Simulation summary

With HSE06 (partly with r²SCAN force constants) + T-matrix and Boltzmann transport, we obtain for Sb on Zn's site in ZnInGaO4 [R3m] (ordered model, charge +2, 1 unpaired electron, no free-carrier scattering, averaged over directions) (remark: the same calculation in r2SCAN missed its lab check on dopants that give free carriers; the defect's scattering is probably a little low; leaves out scattering by the defect's spin or reorientation; the real, disordered material conducts heat much less well) a lattice thermal conductivity at 300 K for a defect concentration of 1 × 10¹⁷ cm⁻³ of 24.5 W/m-K, a κ_lat(300 K) at a defect concentration of 1×10¹⁸ cm⁻³ of 23.8 W/m-K, a phonon contribution to the thermal conductivity at 300 K with 1 × 10¹⁹ defects per cm³ of 20.3 W/m-K, a κ_latt(300 K) at a defect concentration of 1×10²⁰ cm⁻³ of 12.6 W/m-K and a κ_L at 300 K with 1 × 10²¹ defects/cm³ of 4.94 W/m-K.